| Formula | Space group | Case | Method | Result |
|---|---|---|---|---|
| CoO4PdZn | No. 74 | (011) facet, terminated by a half layer of Pd, with Zn beneath | r2SCAN meta-GGA | surface relaxation Δz of the outer Pd atoms (relative to the slab center, outward positive) 0.28 angstrom |
| CdCsLuTe3 | No. 63 | (010) facet, terminated by a half layer of Cs, with 2 Te beneath | r2SCAN+rVV10 | surface relaxation Δz of the outer Cs atoms (relative to the slab center, outward positive) -0.34 angstrom |
| CrFeMgO4 | No. 74 | (101) facet, terminated by a half layer of Fe, with Mg beneath | r2SCAN+U | surface relaxation Δz of the outer Fe atoms (relative to the slab center, outward positive) -0.19 angstrom |
| AsCoNiO6 | No. 163 | (10-10) facet, terminated by AsO2 (out of CoAsO4), with CoO2 (out of CoAsO4) and Ni2O4 beneath | r2SCAN meta-GGA | surface relaxation Δz of the outer O atoms (relative to the slab center, outward positive) 0.19 angstrom; surface relaxation Δz of the outer As atoms (relative to the slab center, outward positive) -0.38 angstrom |
| O7P2Sr2 | No. 62 | (100) facet, terminated by O (out of SrO), with P, 2 O, O, Sr (out of SrO), 2 O, Sr, PO, PO, Sr, 2 O and SrO beneath | r2SCAN meta-GGA | surface relaxation Δz of the outer O atoms (relative to the slab center, outward positive) 0.04 angstrom |
| GaS3Sb | No. 62 | (111) facet, terminated by S (out of GaS), with GaS, SbS, Ga (out of GaS) and S beneath | r2SCAN+rVV10 | surface relaxation Δz of the outer S atoms (relative to the slab center, outward positive) -0.01 angstrom |
| stannite-type CuGaSe4Zn2 | - | (101) facet, terminated by a half layer of Cu, with Se beneath | r2SCAN meta-GGA | surface relaxation Δz of the outer Cu atoms (relative to the slab center, outward positive) -0.94 angstrom |
| tetragonal Si3V5 | - | (110) facet, terminated by a half layer of Si, with 2 V beneath | r2SCAN meta-GGA | surface relaxation Δz of the outer Si atoms (relative to the slab center, outward positive) 0.01 angstrom |
| Pd5In3 | Pbam | (100) surface, ending in Pd over In | r2SCAN meta-GGA | surface relaxation Δz of the outer Pd atoms (relative to the slab center, outward positive) -0.26 angstrom |
| Co2Ni | No. 63 | (110) facet, CoNi-terminated, with 2 Co beneath | r2SCAN meta-GGA | surface relaxation Δz of the outer Co atoms (relative to the slab center, outward positive) -0.05 angstrom; surface relaxation Δz of the outer Ni atoms (relative to the slab center, outward positive) -0.09 angstrom |
| rock-salt EuS | Fm-3m | (110) surface, ending in half a plane of EuS over EuS | r2SCAN+rVV10 | surface relaxation Δz of the outer Eu atoms (relative to the slab center, outward positive) -0.15 angstrom; surface relaxation Δz of the outer S atoms (relative to the slab center, outward positive) -0.04 angstrom |
| CrCs2O4 | No. 62 | (100) facet, Cs-terminated, with 2 O, O, Cr and O beneath | r2SCAN meta-GGA | surface relaxation Δz of the outer Cs atoms (relative to the slab center, outward positive) 0.24 angstrom |
| CdSe | No. 186 | (10-10) facet, CdSe-terminated, with Cd2Se2 beneath | r2SCAN+rVV10 | surface relaxation Δz of the outer Cd atoms (relative to the slab center, outward positive) -0.72 angstrom; surface relaxation Δz of the outer Se atoms (relative to the slab center, outward positive) 0.22 angstrom |
| O6ScY3 | No. 36 | (110) facet, O-terminated, with YO beneath | r2SCAN meta-GGA | surface relaxation Δz of the outer O atoms (relative to the slab center, outward positive) -0.28 angstrom |
| danburite (B2CaO8Si2) | - | (001) facet, Si2O2-terminated, with O beneath | r2SCAN meta-GGA | surface relaxation Δz of the outer O atoms (relative to the slab center, outward positive) 0.36 angstrom; surface relaxation Δz of the outer Si atoms (relative to the slab center, outward positive) -0.90 angstrom |
| Bi2Mg6NP | No. 225 | (111) facet, terminated by a half layer of P, with Bi beneath | r2SCAN meta-GGA | surface relaxation Δz of the outer P atoms (relative to the slab center, outward positive) 0.22 angstrom |